{"compound": "Be₂Ge₂BiSb₃", "space_group": "C2", "method": "MACE-MPA-0 (machine-learned potential)", "E_form [eV/atom]": 0.12}
{"compound": "HgAlSF", "space_group": "P3m1", "method": "r2SCAN+D3(BJ)", "E_form [eV/atom]": -1.62}